Calculated properties

At the AM05 level, Sc$_6$Sn$_2$S [P-3m1] (remark: doubtful: it includes the strain energy of another functional's geometry) shows a formation energy of -0.78 eV per atom.